First-principles data

formula, case, theory, remark, segregation energy from its most stable site in bulk Ru (negative if bound) [eV]
interstitial O at the (10 -6 -4 1)/(8 -6 -2 -9) asymmetric grain boundary (70°) of hcp Ru, "ML-potential energy ranking 71 of 137 (1 = lowest energy), solute loading 0.99 atoms per nm²", RPBE, not checked against measurements, -0.99